When O vacancy in the vicinity of the a-HfO2/a-La2O3 interface (4.1 Å into the amorphous HfO2 from interface 2, at a site bonded to 3 Hf) is calculated with HISS (remark: one site in one model; a nearby site is lower; a lower state of another sort isn't counted; a lower structure may be missing; the same calculation in HSE06 missed its lab check), the (+2/+1) charge transition level above the VBM of amorphous La2O3 is 3.34 eV. We ran TASK on O vacancy in the vicinity of the a-SiO2/a-La2O3 interface (1.8 Å into the amorphous La2O3 from interface 1) (remark: one site in one model; the glass itself may hold the carrier; the defect moves or rebonds away from this site; a lower structure may be missing; the same calculation in HSE06 missed its lab check) and found that its (+2/0) charge transition level above the VBM of amorphous La2O3 is 4.22 eV.